Simulation summary

At the r2SCAN with HSE06's opening level, an a-SiO2/largely crystalline HfO2 stack with a dipole layer of 75% Ce/25% Gd oxide (remark: a learned potential made the glass; 4f levels left out) shows a theoretical slab band gap of 2.660 eV.